Simulation summary

* Y$_{2}$ThNi$_{9}$ (R$\bar{3}$m): DFT-r2SCAN D$_{calc}$ 9.06 g/cm³, signed distance to the hull of all other phases (positive above) -5 meV/atom, E$_{coh}$ 5.04 eV per atom, electronic DOS g(E$_{F}$) 0.91 per eV per atom
* NaWO3 (P4/mbm): DFT-r2SCAN G 112 GPa, Young's modulus 273 GPa
* Cu$_{12}$Zn$_{6}$GeSi$_{5}$Te$_{12}$S$_{12}$ (C2): r2SCANh calculated electronic band gap 1.54 eV
* Ga$_{3}$Mo$_{6}$N$_{4}$ (P$\bar{6}$m2): DFT-r2SCAN cell volume per atom 12.2 A^3/atom
* Ti$_{2}$ZnN MAX phase: DFT-r2SCAN cell volume per atom 13.0 A^3/atom
* ZrTe2O8 (P2), interstitial K: r2SCAN, against HSE06's band edges E$_{C}$ − E$_{D}$ 1.10 eV, ionisation energy of the defect's deepest level with respect to the closer band edge 1.10 eV
* SnTe$_{5}$ (P2/m): r2SCAN+rVV10 G 13 GPa, Young's modulus 34 GPa
* PbTiSnO$_{6}$ (P4$_{2}$nm): r2SCAN+rVV10 D$_{calc}$ 7.20 g/cm³, signed distance to the hull of all other phases (positive above) 41 meV/atom, E$_{coh}$ 5.25 eV per atom
* NdMnTi$_{2}$O$_{6}$ (210) (P4$_{2}$/nmc): DFT-r2SCAN surface formation energy 1.50 J/m²
* LiLa$_{2}$LuSi$_{2}$O$_{8}$F$_{2}$ (P$\bar{1}$): DFT-HSE06 calculated minimum direct band gap 7.12 eV
* Er$_{3}$Cu$_{3}$AlSi$_{2}$ (001) (Cmc2$_{1}$): DFT-r2SCAN surface formation energy 1.69 J/m²
* tetragonal TlInSe$_{2}$ (I4/mcm): r2SCAN+rVV10 magnetic moment per atom 0.00 μ_B/atom
* orpiment (As$_{2}$S$_{3}$) (P2$_{1}$/c): optB86b-vdW magnetic moment per atom 0.00 μ_B/atom
* RbNa$_{2}$Al$_{4}$Ti$_{6}$N$_{13}$ (P$\bar{3}$m1): DFT-r2SCAN cell volume per atom 11.0 A^3/atom
* Zr2CSb2 (P-3m1), (0001) surface: DFT-r2SCAN vacuum work function 4.83 eV
* Ga4O5 (C2/c): DFT-HSE06 calculated electronic band gap 3.72 eV
* RbAlTh$_{2}$Ti$_{2}$O$_{10}$ (P2$_{1}$/c): DFT-PBEsol ΔE$_{f}$ -3.27 eV per atom
* YNiGe2 (Cmcm): DFT-r2SCAN ΔE$_{f}$ -0.74 eV per atom
* LiAsTeO$_{6}$ (P312): r2SCAN+rVV10 ΔE$_{f}$ -1.43 eV per atom
* LiZn$_{2}$AlS$_{4}$ (Pc): DFT-r2SCAN D$_{calc}$ 3.10 g/cm³, signed distance to the hull of all other phases (positive above) 10 meV/atom, E$_{coh}$ 3.71 eV per atom
* Cs$_{2}$KCa$_{2}$F$_{7}$ (I4/mmm): r2SCAN+rVV10 compression modulus 45 GPa
* RbHf$_{3}$TiN$_{5}$ (R3m): DFT-r2SCAN magnetic moment per atom 0.00 μ_B/atom
* SrPtTe (P2$_{1}$3): DFT-r2SCAN calculated electronic band gap 0.00 eV
* Al$_{2}$VO$_{4}$ (P4$_{1}$22), neutral missing vanadium atom ($\mathrm{Va_{V}}$): r2SCAN+U total magnetic moment change ΔM upon vacancy formation 1 μ_B